r2SCAN+rVV10 predicts that C$_{\mathrm{i}}$ in rhombohedral moly disulfide has a C–S nearest-neighbour bond length for charge 0 of 1.63 Å.